Calculated properties

r²SCAN+rVV10 run on Li4YMgP3 in R3m finished: bulk modulus = 62 GPa